Calculations on Ru(PF3)4/Ru(0001) with rev-vdW-DF2 (remark: some starts fell apart, so it may be short-lived) yield a shortest Ru_ads–Ru_surf distance of 2.65 Å, a nearest-neighbour P_ads–Ru_surf distance of 2.34 Å, a nearest-neighbour F_ads–Ru_surf distance of 2.30 Å, a longest Ru-P bond length in the adsorbate of 2.44 Å and a longest F-P bond length in the adsorbate of 1.69 Å.
With r2SCAN+rVV10//rev-vdW-DF2, we obtain for the elementary step C2H5* + * → CH3* + CH2* on Cu(111) (remark: the same calculation in rev-vdW-DF2 missed its lab check) a forward barrier E_a,fwd, referenced to the adsorbed reactant of 1.52 eV.
With transition-state theory on HSE06-D3(BJ)//r2SCAN+rVV10, we obtain for the reaction [C2H3O2]* + CoCp2 → C5H5* + [C2H3O2]Co(C5H5) (CoCp2 = bis(cyclopentadienyl)cobalt) at a full inhibitor layer of acetic acid (bound by AcOH + OH* → C2H3O2* + H2O; 0.7 per nm²) on SiOCH, modeled as methylated amorphous SiO2 with 2.8 Si-CH3 and 1.4 OH per nm² (supercell area 1.45 nm², p_gas = 10 Pa) (remark: not checked against measurements; a higher saddle may lie on the way; from a constrained structure, not a true saddle; its electronic state is in doubt; one patch of a glass that a learned potential made; the by-product is still bonded; the slab may have a lower form; with estimated vibrations) a log10 of the net rate per site in s⁻¹ at 150 °C, ignoring competing reactions of -19.9, a log10 of the net rate per site in s⁻¹ at 250 °C, ignoring competing reactions of -16.1 and a log10 of the net rate per site in s⁻¹ at 350 °C, ignoring competing reactions of -13.5.
Calculations on the gas-phase reaction SbCl3(NCMe) → SbCl3 + MeCN (NCMe: acetonitrile) with CCSD(T)//PBE0-D3(BJ) (remark: not checked against measurements; a ligand is only loosely held) yield a bond dissociation enthalpy at 298 K of 28.2 kJ mol⁻¹.